According to HSE06 (partly with r2SCAN force constants) + T-matrix and Boltzmann transport, interstitial Mg in BN (F-43m) (neutral, 1e20 defects/cm³) (remark: the same calculation in r2SCAN missed its lab check; from a small supercell, whose images affect the defect strongly) has a lattice thermal conductivity at 200 K of 473 W/(m K), a lattice thermal conductivity at 400 K of 229 W/(m K) and a lattice thermal conductivity at 600 K of 199 W/(m K).